tetragonal zinc(II) iodide (I-42d)
functional: r²SCAN
mass per unit volume: 4.56 g cm⁻³
atomization energy per atom: 2.03 eV per atom
experimental value: ZnI2 (I41/acd): density = 4.736 g/cm³ (298 K), cohesive energy = 1.91 eV per atom (heats of formation)

RuNF2 (P21/c)
functional: r2SCAN+rVV10
mass per unit volume: 5.57 g cm⁻³
energy relative to competing phases: 101 meV atom⁻¹
atomization energy per atom: 4.47 eV per atom
DOS at EF: 0.32 per eV per atom

ScAg3GaBi3 (R3m)
functional: r2SCAN+rVV10
mass per unit volume: 8.72 g cm⁻³
energy relative to competing phases: 226 meV atom⁻¹
atomization energy per atom: 3.06 eV per atom
DOS at EF: 0.21 per eV per atom

CaGeO2(O2) (P21/c)
functional: r2SCAN+rVV10
mass per unit volume: 4.44 g cm⁻³
energy relative to competing phases: 93 meV atom⁻¹
atomization energy per atom: 5.03 eV per atom

Sc4Fe2NiBe (R-3m)
functional: GGA-PBEsol
mass per unit volume: 4.85 g cm⁻³
energy relative to competing phases: 67 meV atom⁻¹
DOS at EF: 0.76 per eV per atom

InCrO4 (Cmcm)
functional: r2SCAN+U
mass per unit volume: 4.86 g cm⁻³
energy relative to competing phases: 73 meV atom⁻¹

triclinic PtGaAlO₅ (P-1)
functional: r²SCAN
mass per unit volume: 7.98 g cm⁻³
atomization energy per atom: 5.16 eV per atom

Co3In3P4 (Im-3m)
functional: r2SCAN+rVV10
mass per unit volume: 7.19 g cm⁻³
energy relative to competing phases: 224 meV atom⁻¹
atomization energy per atom: 3.87 eV per atom
DOS at EF: 0.29 per eV per atom

monoclinic Sr₃MgGeP₄ (P2₁/c)
functional: r²SCAN
mass per unit volume: 3.43 g cm⁻³
energy relative to competing phases: 55 meV atom⁻¹
atomization energy per atom: 3.75 eV per atom

monoclinic NH₄CrCl₃ (Cc)
functional: r2SCAN+rVV10
mass per unit volume: 2.37 g cm⁻³
atomization energy per atom: 3.38 eV per atom

orthorhombic Bi₂GeSe₅ (Cmc2₁)
functional: r2SCAN+rVV10
mass per unit volume: 6.02 g cm⁻³
energy relative to competing phases: 170 meV atom⁻¹
atomization energy per atom: 3.05 eV per atom

monoclinic K₆Os₃Nb₃O₁₂(BO₃)₄ (C2/m)
functional: r²SCAN
mass per unit volume: 4.91 g cm⁻³
energy relative to competing phases: 85 meV atom⁻¹
atomization energy per atom: 5.72 eV per atom

tetragonal LiBe₄H₅(BH₄)₄ (I-4)
functional: r²SCAN
mass per unit volume: 0.34 g cm⁻³
atomization energy per atom: 3.14 eV per atom

tetragonal NiPd₁₁Tl₄H₃ (I-4m2), NSP calculation
functional: r²SCAN
mass per unit volume: 12.75 g cm⁻³
atomization energy per atom: 3.65 eV per atom
DOS at EF: 0.214 per eV per atom

rhombohedral rubidium niobate (R-3)
functional: r²SCAN
mass per unit volume: 4.62 g cm⁻³
energy relative to competing phases: 9 meV atom⁻¹
atomization energy per atom: 5.86 eV per atom

PN (Pca21), no spin
functional: r2SCAN+rVV10
mass per unit volume: 2.69 g cm⁻³
atomization energy per atom: 4.25 eV per atom

Co3Cu5 (Pmmm)
functional: r²SCAN
mass per unit volume: 9.14 g cm⁻³
energy relative to competing phases: 72 meV atom⁻¹
atomization energy per atom: 4.13 eV per atom
DOS at EF: 0.49 per eV per atom

V3Cr5Ag2 (P4mm)
functional: r²SCAN
mass per unit volume: 7.38 g cm⁻³
energy relative to competing phases: 103 meV atom⁻¹
atomization energy per atom: 3.62 eV per atom
DOS at EF: 0.54 per eV per atom

tetragonal AgZn₂InS₄ (I-42m)
functional: r²SCAN
mass per unit volume: 4.56 g cm⁻³
energy relative to competing phases: 18 meV atom⁻¹
atomization energy per atom: 3.26 eV per atom

cubic Mn₃WO₆ (Ia-3)
functional: r2SCAN+U
mass per unit volume: 6.22 g cm⁻³
energy relative to competing phases: 32 meV atom⁻¹

monoclinic lithium metaborate (Cc)
functional: r²SCAN
mass per unit volume: 2.89 g cm⁻³
energy relative to competing phases: -25 meV atom⁻¹
atomization energy per atom: 5.92 eV per atom
experimental value: LiBO2 (phase not stated): density = 2.18 g/cm³ (298 K, monoclinic)

monoclinic Bi₃InTe₆ (P2₁/c), NSP calculation
functional: r2SCAN+rVV10
mass per unit volume: 7.04 g cm⁻³
atomization energy per atom: 2.83 eV per atom

6H-BaTcO₃
functional: r²SCAN
mass per unit volume: 6.94 g cm⁻³
energy relative to competing phases: -73 meV atom⁻¹
atomization energy per atom: 5.78 eV per atom

rhombohedral MgBe₆C₂N₂ (R-3m), NSP calculation
functional: r²SCAN
mass per unit volume: 2.76 g cm⁻³
atomization energy per atom: 5.18 eV per atom

monoclinic AgCuZr₂N₂S₂ (Pm)
functional: r²SCAN
mass per unit volume: 5.56 g cm⁻³
energy relative to competing phases: 63 meV atom⁻¹
atomization energy per atom: 5.45 eV per atom

Zr2TaFe6 (P-3m1)
functional: r²SCAN
mass per unit volume: 8.95 g cm⁻³
energy relative to competing phases: 20 meV atom⁻¹
atomization energy per atom: 5.40 eV per atom
DOS at EF: 0.63 per eV per atom

orthorhombic KNaTiF₆ (Pna2₁)
functional: r²SCAN
mass per unit volume: 2.75 g cm⁻³
energy relative to competing phases: 0 meV atom⁻¹
atomization energy per atom: 4.82 eV per atom

orthorhombic CrRuP (Pnma)
functional: r²SCAN
mass per unit volume: 7.63 g cm⁻³
energy relative to competing phases: -143 meV atom⁻¹
atomization energy per atom: 5.02 eV per atom

rhombohedral Sc₄Mg₃Ag₃ (R-3m)
functional: r²SCAN
mass per unit volume: 4.63 g cm⁻³
energy relative to competing phases: 19 meV atom⁻¹
atomization energy per atom: 3.14 eV per atom
DOS at EF: 0.66 per eV per atom

monoclinic Ba₂SmMgN₃ (P2₁/m)
functional: r2SCAN+rVV10
mass per unit volume: 5.40 g cm⁻³
energy relative to competing phases: 59 meV atom⁻¹
DOS at EF: 0.03 per eV per atom

ZnScNb2N5 (Cm)
functional: r²SCAN
mass per unit volume: 5.57 g cm⁻³
energy relative to competing phases: 120 meV atom⁻¹
atomization energy per atom: 5.78 eV per atom

Li4InO2 (P-3m1)
functional: r²SCAN
mass per unit volume: 3.85 g cm⁻³
energy relative to competing phases: 19 meV atom⁻¹
atomization energy per atom: 3.74 eV per atom
DOS at EF: 0.06 per eV per atom